DFT results

hexagonal CoSn(0001) covered by rhombohedral Bi(0001) / r2SCAN+rVV10 / separation work 1.74 J/m² / smallest cross-interface atomic separation 2.53 angstrom / contact potential difference (CPD) -0.617 eV